[HSE06 ΔSCF] amorphous Al2O3 on amorphous SiO2, Si atom (bonded to 3 O at 1.60 to 1.62 Å and 1 Si at 2.37 Å; 1.3 Å from the defect's centre; 4.1 Å into the amorphous SiO2 from the interface) at an O vacancy (charge 0; 3.1 Å into the amorphous SiO2 from the interface) in a stack (remark: atoms' shifts narrowly missed their lab check; one small model of the interface; the frozen core made Si's shifts 12% too large in test molecules): core-level Si 2p binding-energy shift (relative to the same atom without the defect) = -0.57 eV